We ran r2SCAN-D4/SMD//B3LYP-D4 with no outer waters on [Sn(OH)4(H2O)2](aq) + C2H2O4 ⇌ [Sn(C2O4)(OH)2(H2O)2](aq) + 2 H2O (ligand, in any protonation state: oxalate) (remark: not checked against measurements, and ωB97M-V/SMD's mean absolute error on binding constants is 8.1 log units) and found that its log10 of the equilibrium constant at 25 °C is 10.4.
We ran LAK on r2SCAN geometries on an O atom (bonded to 1 In and 2 Ga at 1.83 to 2.16 Å) in a-InGaZnO4 (low density, 5.53 g/cc) (undefected host, quenched structure no. 4) (remark: such values missed their lab check; a learned potential made the glass) and found that its quadrupole coupling C_Q of ¹⁷O is 3.51 MHz.
We ran rev-vdW-DF2 on surface decomposition of SiClI3* to SiClI2* + I* on the Si termination of NiSi2(111) (remark: this method missed its lab check) and found that its activation barrier from the adsorbed reactant is 0.28 eV and its energy of the transition state relative to the gas-phase reactant is -0.43 eV.
When dissociative electron attachment to gas-phase AsO2 yielding O⁻ and AsO is calculated with B2GP-PLYP-D3(BJ)//ωB97X-D3(BJ) (remark: not checked against measurements), the thermochemical threshold energy at 0 K is 2.19 eV.
We ran r2SCAN+rVV10 on BI3 on the (101) face of low-cristobalite SiO2 bearing 4.9 single silanol groups per nm² (coverage 0.61 × 10¹⁴ cm⁻², molecular state) and found that its deformation energy of the surface is 0.71 eV, its deformation energy of the adsorbate is 1.00 eV, its interaction energy of the deformed adsorbate and surface is -2.70 eV, its nonlocal dispersion term of the adsorption energy is -0.37 eV, its zero-point energy change on adsorption is 0.02 eV and its highest harmonic wavenumber of the adsorbate is 846 cm-1.
We ran r²SCAN on an O atom (bonded to 3 Ga; 2.76 Å from the defect) at interstitial H (charge -1; as a hydroxyl; nearest metals Ga at 2.5 Å, In at 2.5 Å, Ga at 2.5 Å, Ga at 2.8 Å and In at 2.9 Å) in amorphous In-Ga oxide (In:Ga = 1:5) (remark: not checked against measurements; a learned potential made the glass; metals trap two of the electrons, and in HSE06 such forms are almost never as stable as charge +1; without the cell's charged background, about 0.2 eV higher per unit of positive charge; with the core hole its sign may differ) and found that its initial-state O 1s binding-energy shift (relative to its element's mean in the defect-free film) is -0.18 eV and its initial-state O 1s binding-energy shift (relative to the same atom without the defect) is 0.32 eV.
We ran r2SCAN+rVV10 on monoclinic P21/c HfO2 with 3.12% cation-site Ca doping and 1.56% of O sites vacant for charge compensation (lattice-matched to the polar phase's (111) plane under +1% biaxial strain, own minimum-energy orientation, cation disorder from a single Hf31CaO63 SQS) and found that its density is 10.382 g/cm³ and its effective polar phonon frequency is 340 cm-1.
We ran r2SCAN+rVV10 on rescaled rev-vdW-DF2 geometries on inward diffusion of H at the Si-terminated IrSi(011) surface (axes b < a < c, the most weakly bound atom of an adsorbed layer of 10.2 H atoms/nm² (8 per cell), with the others left on the surface, from its most stable site on the surface to that up to 2.15 Å deep) (remark: not checked against measurements) and found that its overall barrier (without zero-point energy) is 1.56 eV.
We ran r²SCAN on H diffusing interstitially in titanium (P6_3/mmc) (highest saddle point along the three-dimensional migration path, H with 3 Ti in its first coordination shell) and found that its Bader charge of H is -0.87 e and its Bader volume of H is 6.3 Å³.
We ran r²SCAN on B at the Σ19 (116)[1-10] symmetric tilt grain boundary in bcc Mo (most stable interstitial site, one solute atom per 0.61 nm²) (remark: this method missed its lab check) and found that its segregation energy from an interstitial site in bulk Mo (negative if bound) is -3.41 eV.
When gaseous SiMe2(OSiMe3) (name: dimethyl(trimethylsiloxo)silicon) is calculated with ωB97M-V//ωB97X-D3(BJ), the Si 3p share of the extra electron's orbital in the relaxed anion is 52 %, the Si 3s share of the extra electron's orbital in the relaxed anion is 20 %, the H 1s share of the extra electron's orbital in the relaxed anion is 7 %, the O 2p share of the extra electron's orbital in the relaxed anion is 7 %, the C 2p share of the extra electron's orbital in the relaxed anion is 7 % and the share of the extra electron's orbital in the relaxed anion that lies outside the free atoms' occupied shells is 5 %.
We ran r2SCAN+rVV10//rev-vdW-DF2 on the reaction WBr4* → WBr3* + Br* on Si-terminated tetragonal WSi2(112) (remark: the same calculation in rev-vdW-DF2 missed its lab check; the surface itself rearranges; the saddle has no imaginary mode on a rigid slab; the saddle is mainly another motion than the bond's breaking; further bonds break past the saddle; the top lies below the separated reactants or products) and found that its activation barrier from the adsorbed reactant is -0.01 eV.